compound & system & functional & remark & core-level Zn 2p3/2 binding energy (from the vacuum level of the adsorbate-free surface, calibrated to one measured line) [eV] \\
\hline
bare (10$\bar{1}$0) facet of hexagonal wurtzite ZnO & surface Zn atom (bonded to O, and to 2 N of the adsorbate; 1.5 Å above the adsorbate-free surface's top heavy atom) beside the adsorbed product of the step Hf(NMe2)3* → Hf(NMe2)2* + NMe2* (earlier: Hf(NMe2)4 dissociates at its bond to NMe2), coverage 0.75 per nm² & r2SCAN ΔSCF on r2SCAN+rVV10 geometries & its lab check passed, but had no case like this; its calibration, in a metal, may not carry over; the product may have lower forms & 1027.51 \\
pristine surface of amorphous InGaZnO$_{4}$ & surface Zn atom (bonded to 3 O, and to Cl of the adsorbate; 1.8 Å below the adsorbate-free surface's top heavy atom) beside intact adsorbed SiH2Cl2, coverage 0.86 per nm² & HSE06 ΔSCF on r2SCAN+rVV10 geometries & its lab check passed, but had no case like this; one small patch, and a learned potential made the glass; its calibration, in a metal, may not carry over; at best metastable, as a reacted form is lower & 1028.01 \\